Simulation summary

At the PBEsol level, the (010) surface of zinc germanium nitride (ZnGeN2) in P21/c, monoclinic (6.4 Å film) shows an average nearest-neighbor distance of 1.840 Å, a distance between the top and bottom atomic planes of the slab of 4.889 Å and a shortest nearest-neighbor distance of 1.745 Å. According to PBE, Li3In(110) surface in Fm-3m, cubic (4.7 Å film) has an average nearest-neighbor distance of 2.869 Å, a distance between the top and bottom atomic planes of the slab of 3.148 Å and a shortest nearest-neighbor distance of 2.861 Å. At the PBEsol level, BaSrHgAs2(11-20) surface in P3m1, trigonal (4.6 Å film) shows an average nearest-neighbor distance of 2.791 Å, a distance between the top and bottom atomic planes of the slab of 3.826 Å and a shortest nearest-neighbor distance of 2.569 Å. According to PBEsol, MnCoNi2B2(110) surface in Fmm2, orthorhombic (7.2 Å film) has an average nearest-neighbor distance of 2.017 Å, a distance between the top and bottom atomic planes of the slab of 6.274 Å and a shortest nearest-neighbor distance of 1.936 Å. According to r²SCAN, rock-salt lead selenide(001) surface in Fm-3m, cubic (9.2 Å film) has an average nearest-neighbor distance of 2.986 Å, a distance between the top and bottom atomic planes of the slab of 6.030 Å and a shortest nearest-neighbor distance of 2.957 Å. According to PBE, the (11-20) surface of GaAlSb2 in R3m (8.8 Å film) has an average nearest-neighbor distance of 2.682 Å, a distance between the top and bottom atomic planes of the slab of 7.219 Å and a shortest nearest-neighbor distance of 2.668 Å. At the PBE+D3(BJ) level, a 2D form of ordered W0.5Mo0.5S1.75Se0.25 in Pm, monoclinic (1 layer) shows an average nearest-neighbor distance of 2.414 Å, a distance between the outermost atomic planes of 3.352 Å, a unit cell dimension a of 3.171 Å and a b of 10.98 Å. According to LDA, a 2D form of ordered MgI0.25Br1.75 has an average nearest-neighbor distance of 2.656 Å, a distance between the outermost atomic planes of 3.286 Å, a unit cell dimension a of 7.594 Å, an average distance from I to its 3 nearest neighbors of 2.843 Å and an average distance from Br to its 3 nearest neighbors of 2.642 Å.